Computed values

InCu₃O₂ in R-3m, No. 166, external pressure of 10 GPa
functional: r²SCAN
remark: without LO-TO splitting
highest optical phonon frequency at Γ: 620 cm^-1